Calculated properties

We ran WC on AlAs₄Ga₂In₃P₂ (space group C222) (remark: doubtful: it includes the strain energy of another functional's geometry) and found that its E_mix (ref. In₃Ga₃P₂As₄ and In₃Al₃P₂As₄, both P2) is 4.464 meV per atom.